[RPBE//rev-vdW-DF2] reaction Me-amd* → CH3NC(CH2)NCH3* + H* on Si-terminated NiSi2(111), Me-amd: N,N'-dimethylacetamidinate (remark: not checked against measurements): energy change of the surface reaction, each species adsorbed on its own = 0.44 eV
[optB88-vdW//rev-vdW-DF2] reaction Al(acac)(CH3)2* → Al(acac)(CH3)* + CH3* on Rh(111), acac: acetylacetonate (remark: this method puts whole depositions too far uphill; a bond is so stretched that an adsorbate may be little more than its pieces): energy change of the surface reaction, each species adsorbed on its own = -0.35 eV
[r2SCAN+rVV10//rev-vdW-DF2] dissociation of adsorbed cyclo[C(CH2CH3)(O)CHCHCHCH] into adsorbed EtCp and adsorbed O on the Ru(10-15) surface (remark: not checked against measurements): energy change of the surface reaction, each species adsorbed on its own = -1.44 eV
[rev-vdW-DF2//r2SCAN+rVV10] amorphous Al2O3 with 7.2 OH per nm², reaction O-[C4H12NSi]* + MoF6 → O-MoF5* + [C4H12NSi]F at a full inhibitor layer of bis(dimethylamino)dimethylsilane (bound by SiMe2(NMe2)2 + H* → SiC4H12N* + C2H7N; 1.8 per nm²), less one molecule per cell,, 1.11 nm² cell (remark: not checked against measurements; one patch of a glass that a learned potential made; other bonds change too; the slab has a lower form): energy of the adsorbed products relative to the separated reactants = -1.31 eV, overall reaction energy, separated reactants to separated products = -0.61 eV
[HSE06-D3(BJ)//r2SCAN+rVV10] a-SiO2 with a surface OH coverage of 4.1 per nm², reaction Ru(acac)2(CO)2 → Ru(acac)2(CO)* + CO (Ru(acac)2(CO)2 = bis(acetylacetonato)dicarbonylruthenium) at a full inhibitor layer of bis(dimethylamino)dimethylsilane (bound by SiMe2(NMe2)2 + H* → SiC4H12N* + C2H7N; 2.1 per nm²), less one molecule per cell,, 1.45 nm² surface unit cell (remark: not checked against measurements; one patch of a glass that a learned potential made; the reference layer relaxed to a lower form; the slab has a lower form): energy of the adsorbed products relative to the separated reactants = 0.54 eV, overall reaction energy, separated reactants to separated products = 0.78 eV
[optB88-vdW//rev-vdW-DF2] surface step MoO(CH3)F3* + H* → MoOF3* + CH4* on the (110) face of molybdenum (remark: this method puts whole depositions too far uphill): energy change of the surface reaction, each species adsorbed on its own = 0.02 eV
[RPBE//rev-vdW-DF2] elementary step H2* → 2 H* on NiAl(110) with mixed Al/Ni termination (remark: not checked against measurements): energy change of the surface reaction, each species adsorbed on its own = -0.36 eV
[optB88-vdW//rev-vdW-DF2] the reaction MoO2Cl* → MoOCl* + O* on Mo/Si-terminated tetragonal MoSi2(110) (remark: this method puts whole depositions too far uphill): energy change of the surface reaction, each species adsorbed on its own = -0.33 eV
[rev-vdW-DF2//r2SCAN+rVV10] β-Si3N4(0001) with 6.0 OH and 6.0 NH per nm², reaction [C4H12NSi]* + Ru(tmm)(CO)3 → [C4H12NSi]Ru(tmm)(CO)2* + CO (Ru(tmm)(CO)3 = tricarbonyl(trimethylenemethane)ruthenium) at a full inhibitor layer of bis(dimethylamino)dimethylsilane (bound by SiMe2(NMe2)2 + H* → SiC4H12N* + C2H7N; 2.0 per nm²), 1.50 nm² cell (remark: not checked against measurements; the slab has a lower form): energy of the adsorbed products relative to the separated reactants = 0.84 eV, overall reaction energy, separated reactants to separated products = 0.96 eV
[RPBE//rev-vdW-DF2] SiBr3I(ads) → SiBr3(ads) + I(ads) on Si-terminated NbSi2(10-12) (remark: not checked against measurements): energy change of the surface reaction, each species adsorbed on its own = -1.18 eV
[r2SCAN+rVV10//rev-vdW-DF2] the reaction COH* → CO* + H* on W(110) (remark: not checked against measurements): energy change of the surface reaction, each species adsorbed on its own = -0.82 eV
[r2SCAN+rVV10] clean Cu(111), reaction [C4H10O3P]* + Ru(tmm)(CO)3 → [C4H10O3P]Ru(tmm)(CO)2* + CO (Ru(tmm)(CO)3 = tricarbonyl(trimethylenemethane)ruthenium) at a full inhibitor layer of butylphosphonic acid (bound by BuPO3H2 → PC4H10O3* + ½ H2; 5.4 per nm²), less one molecule per cell,, 1.48 nm² surface unit cell (remark: not checked against measurements; the reference layer relaxed to a lower form): overall reaction energy, separated reactants to separated products = 3.02 eV
[rev-vdW-DF2 on r2SCAN+rVV10 geometries] fluorosilicate glass (SiOF) with 7% F (modelled as Si36F8O68), reaction Si-F + H2O → Si-OH + HF of one molecule with one Si-F bond, mean over 3 typical bonds (remark: the same calculation in r2SCAN+rVV10 missed its lab check on reaction energies; the glass is a bond-switching model): E_products − E_reactants (free molecule and empty glass as reactants, byproduct removed to the gas phase) = 0.28 eV
[optB88-vdW//rev-vdW-DF2] surface step CHCHCC(C)O* + O* → CCHCC(C)O* + OH* on the (211) face of iridium (remark: not checked against measurements): energy change of the surface reaction, each species adsorbed on its own = 0.39 eV
[rev-vdW-DF2] SiH2I2* dissociation to SiH2I* + I* on the CoSi(100) surface exposing both Co and Si (remark: not checked against measurements; an adsorbate has partly split): energy change of the surface reaction, each species adsorbed on its own = -0.47 eV
[optB88-vdW//rev-vdW-DF2] the reaction HCN* → CH* + N* on Co/Si-terminated CoSi2(110) (remark: not checked against measurements): energy change of the surface reaction, each species adsorbed on its own = -0.28 eV